| crystal | symmetry | case | functional | remark | result | measured |
|---|---|---|---|---|---|---|
| GaInSb₂ | P2/m, #10 | lattice fixed to that of InAuSb₂ | PBEsol | - | computed E_gap 0.00 eV | unstrained Ga0.5In0.5Sb (alloy, F-43m): band gap 0.34 eV |
| Au₂BaP₄ | Fddd, #70 | -1% (010) biaxial strain | HSE06 | - | computed minimum direct band gap 1.184 eV; elastic strain energy 0.760 meV per atom; average in-plane stress (σxx + σyy)/2 (tensile > 0) -0.521 GPa | - |
| Sn₂GeSi₉ | P3m1, #156 | - | OFR2 | - | formation energy 0.11 eV per atom | - |
| HgCdS₂ | C2, #5 | +1.2% (010) biaxial strain | PBEsol | - | elastic strain energy 1.515 meV per atom; average in-plane stress (σxx + σyy)/2 (tensile > 0) 0.920 GPa | - |
| LaK₂RbCl₆ | R3, #146 | +1.5% axial strain in the [0001] direction | r2SCAN | - | atomic volume 36.3 Å³ per atom | - |
| CsNaSn2Cl6 | R3 | - | PET-MAD-S 1.6 (machine-learned potential) | - | atomic volume 33.2 Å³ per atom | - |
| AlInWO6 | P312 | -1% biaxial strain in the (10-10) plane | PBEsol | - | elastic strain energy 2.691 meV per atom; average in-plane stress (σxx + σyy)/2 (tensile > 0) -4.138 GPa | - |
| Al₄InP₄Sb | R3m, #160 | - | PET-OMat-S (machine-learned potential) | - | B0 67 GPa | - |
| Mg5STe4 | I-4m2 | - | LAK | - | hole eff. mass (directional harmonic avg.) 0.558 m₀ | - |
| NbScO₄ | I4₁/a, #88 | - | HSE06 | - | atomic volume 10.9 Å³ per atom | - |
| Pd₂Ba₂SiGe₅ | Amm2, #38 | - | PBEsol | - | mean separation ⟨d⟩ between germanium and its 4 closest neighbors 2.622 angstrom | - |
| Pd2PtTeS5 | Cm | - | SCAN+rVV10 | - | atomic volume 19.0 Å³ per atom | - |
| AuMoTi₂ | Fm3̄m, #225 | - | PBEsol+DMFT | - | largest lasting magnetic moment of any d shell in the paramagnetic regime 0.138 μ_B; largest instantaneous d-shell magnetic moment 1.696 μ_B; QP mass enhancement 1.139 | - |
| WNbZrN₃ | P3̄m1, #164 | - | optB86b-vdW | - | formation energy -1.09 eV per atom | - |
| BaLaTe2 | R-3m | +2% biaxial strain in the (0001) plane | HSE06 | - | DOS within ~0.2 eV of EF 0.443 states/eV per atom; ⟨vF⟩ 5.874 10⁵ m/s; elastic strain energy 5.360 meV per atom; average in-plane stress (σxx + σyy)/2 (tensile > 0) 1.073 GPa | - |
| Ba2Te2SeS | P1 | +1.2% biaxial strain in the (001) plane | evGW0@r2SCAN | - | computed minimum direct band gap 2.298 eV | - |
| TiPbO₃ | Pm3̄m, #221 | lattice fixed to that of PbWO₃ | r2SCAN | - | computed E_gap 1.97 eV | - |
| AlGe2Sb | I-42d | - | GW (G0W0 from r2SCAN) | - | computed E_gap 0.86 eV | - |
| Ga₆N₃PAs₂ | P31m, #157 | - | vdW-DF-C09 | doubtful: it includes the strain energy of another functional's geometry | formation energy -0.25 eV per atom | - |
| Pt₂NiCr₅N₂ | I4/mmm, #139 | - | rev-vdW-DF2 | doubtful | magnetization M 0.43 μB per atom | - |
| ZnHgMg₂Te₃S | Cm, #8 | - | r2SCAN | - | mass density 5.056 g/cm3; average nearest-neighbor distance 2.539 angstrom; lattice parameter along the a axis 8.787 angstrom; b 8.875 angstrom; cell length c 7.525 angstrom; angle β between the conventional lattice vectors a and c 125.3 deg | - |
| MoCs₂F₅ | P4/mmm, #123 | +0.75% (001) biaxial strain | r2SCAN | not the ground state | magnetization M 0.38 μB per atom | - |
| HgPb₃Te₄ | P4/mmm, #123 | - | PET-MAD-S 1.6 (machine-learned potential) | - | B0 39 GPa | - |
| PtPdSi | F-43m | - | r2SCAN | - | formation energy -0.72 eV per atom | - |